Calculated properties

HSE06 run on TaW6(10-10) slab in R-3, 6.8 Å film (remark: doubtful: it includes the strain energy of another functional's geometry) finished: E_surf = 3.94 J/m²